First-principles data

crystal  system  method  remark  result
otherwise bare Ge(001)-(2×1)  reaction Ga(CH3)2* → GaCH3* + CH3* (decomposition of an adsorbed fragment; the group's CH3 moves to a surface Ge atom that is three or more bonds from its site, and its Ga atom bonds to a surface Ge atom that is bonded to its site) at neighbouring atoms of two dimers in one row (Ge-Ga(CH3)2 and Ge-CH3), cell cross-section 2.56 nm² parallel to the surface  HSE06-D3(BJ)//r2SCAN+rVV10  r2SCAN+rVV10 missed its lab check on barriers; a lower path may exist; the surface rearranged as it relaxed  activation barrier 0.65 eV; reverse activation energy 1.10 eV
interstitial O near the interface of amorphous HfO2 on amorphous SiO2  1.0 Å into the amorphous HfO2 from interface 2, bonded to 2 Hf + 1 O at charge +2, bonded to 2 Hf + 1 Si at charge -2  HSE06  one site in one model; the defect moves or rebonds away from this site  total spin magnetization in charge state -1 1 μB; shortest bond distance from the O atom, to a neighbouring Si, charge state -1 1.643 angstrom; IAO atomic charge of O for the defect in charge state -1 -0.88 e; largest Hirshfeld atomic magnetic moment, on O, in charge state -1 0.61 μB
bare MgO(100) modified by 2:1 F-for-O replacement (0.7/nm²)  recoil ejection of F from the surface, single recoil event of 7.186 eV, outermost F knocked outward at 0° to the surface normal, 2 F-Mg bonds to the substrate, 1.41 nm² supercell at 0 K  r2SCAN molecular dynamics  -  potential energy gained by the system at time 6.42 fs 0.73 eV; potential energy gained by the system at time 13.35 fs 1.78 eV; potential energy gained by the system at time 19.68 fs 2.44 eV; potential energy gained by the system at time 27.95 fs 2.96 eV; potential energy gained by the system at time 35.35 fs 3.31 eV
surface reaction CH3CH2I* → CH3CHI* + H* over Mo(110) in the presence of 2.3 adsorbed acac groups per nm²  1.75 nm² cell, acac: acetylacetonate  rev-vdW-DF2  this method missed its lab check on clean surfaces' barriers; the layer has a lower arrangement that the search missed; any barrier to entering the layer is left out  transition-state energy relative to the gas-phase reactant 0.02 eV
decomposition of Si2H6* to SiH3SiH2* + H* on Ni/Si-terminated NiSi(111) preloaded with 1.9 (EtCp)/nm²  1.54 nm² of surface per periodic cell  harmonic transition-state theory on RPBE//rev-vdW-DF2  the reactant is unbound in this method, so this means little  log10 of the forward rate constant in s⁻¹ at 200 °C 8.9; log10 of the forward rate constant in s⁻¹ at 300 °C 9.3; log10 of the forward rate constant in s⁻¹ at 400 °C 9.5
Si (elemental silicon)  Cr interstitial adjacent to a substitutional Ga dopant, charge +1, spin 2, about Cs symmetry, nucleus: Si with 3 Si at 2.34 to 2.39 Å, 1 Ga at 2.45 Å and 1 Cr at 2.76 Å, 2.76 Å from the atom with the most spin  PBEsol on HSE06 geometries  the isotropic part lacks core polarization  Fermi-contact hyperfine coupling a for silicon-29 -1.49 MHz; axial spin-dipolar term b of the ²⁹Si A-tensor (A∥ = a_iso + 2b) -2.51 MHz
a single Ag adatom at a close-packed step of Ir(100)  -  transition-state theory on r2SCAN+rVV10  this method missed its lab check on barriers  Γ_hop per path on the terrace at 25 °C 10000 s⁻¹; Γ_hop per path on the terrace at 100 °C 480000 s⁻¹; Γ_hop per path on the terrace at 250 °C 3.9e+07 s⁻¹; Γ_hop per path on the terrace at 400 °C 4.6e+08 s⁻¹
NiF2 (110)  reaction Ni(py)2* + 2 F* → Ni vacancy + NiF2(py)2(g) (py = pyridine) at a top Ni atom (originally bonded to 5 F), simulation cell with a 1.20 nm² cross-section parallel to the surface  rev-vdW-DF2//r2SCAN+rVV10  not checked against measurements; a state may be metastable; a structure isn't fully relaxed; another spin state is close in energy; its electronic state is in doubt  desorption energy (E_des) of the etch product 3.45 eV